When a (1 1 0)-oriented surface of tetragonal intermetallic RhCu4Zn5 (P4/mmm, #123) (slab thickness = 4.2 Å) is calculated with DFT (r2SCAN) (remark: doubtful), the density of states N(E) averaged over approximately EF ± 0.2 eV is 0.422 states/eV per atom. When hexagonal Nb2WCN2 (P-6m2, #187) is calculated with DFT (PBEsol), the density of states N(E) averaged over approximately EF ± 0.2 eV is 0.282 states/eV per atom, the G_Hill is 210.0 GPa, the VRH Young's modulus is 522.3 GPa, the single-crystal elastic constant C11 is 596.4 GPa, the single-crystal elastic constant C12 is 239.4 GPa and the single-crystal elastic constant C13 is 161.1 GPa. We ran r²SCAN+SOC on the (11-20) surface of Zr3C2 (R-3m) (6.6 Å film) and found that its density of states N(E) averaged over approximately EF ± 0.2 eV is 0.756 states/eV per atom. When orthorhombic intermetallic IrIn3 (Cmcm, #63) is calculated with r²SCAN+D3(BJ)-ATM, the density of states N(E) averaged over approximately EF ± 0.2 eV is 0.355 states/eV per atom. When a (001) thin film of NiHfAs2 (nickel hafnium arsenide) (slab thickness of about 13 Å, indexed in the ordered cell, As atoms nearest the surface replaced with Bi) is calculated with DFT (r2SCAN), the density of states N(E) averaged over approximately EF ± 0.2 eV is 0.383 states/eV per atom. We ran hybrid DFT (HSE06) on a (1 0 0)-oriented surface of monoclinic Ti3InN (titanium indium nitride) (C2/m, #12) (slab thickness = 17.7 Å) and found that its density of states N(E) averaged over approximately EF ± 0.2 eV is 0.491 states/eV per atom. When a (0 1 0)-oriented surface of orthorhombic HfW2RuO8 (hafnium tungsten ruthenium oxide) (Cmm2, #35) (slab thickness = 6.9 Å) is calculated with DFT (r2SCAN), the density of states N(E) averaged over approximately EF ± 0.2 eV is 0.511 states/eV per atom. When a (1 0 0)-oriented surface of tetragonal intermetallic BaAuZnGa2 (I-4m2, #119) (slab thickness = 4.6 Å) is calculated with DFT (r2SCAN), the density of states N(E) averaged over approximately EF ± 0.2 eV is 0.592 states/eV per atom. We ran DFT (PBEsol) on the (110) surface of Zr5In3 (Fmmm) (5.1 Å film) and found that its density of states N(E) averaged over approximately EF ± 0.2 eV is 1.362 states/eV per atom. When a (0 0 1)-oriented surface of monoclinic intermetallic TaRh (P2/m, #10) (slab thickness = 4.5 Å) is calculated with hybrid DFT (HSE06), the density of states N(E) averaged over approximately EF ± 0.2 eV is 0.974 states/eV per atom. When a (1 0 0)-oriented surface of tetragonal CuZrP2 (copper zirconium phosphide) (P4/nmm, #129) (slab thickness = 8.9 Å) is calculated with DFT (PBEsol) (remark: doubtful), the density of states N(E) averaged over approximately EF ± 0.2 eV is 0.375 states/eV per atom. We ran r²SCAN+SOC on the (11-20) surface of BaRhCu2 (R-3m) (6.4 Å film) and found that its density of states N(E) averaged over approximately EF ± 0.2 eV is 0.648 states/eV per atom.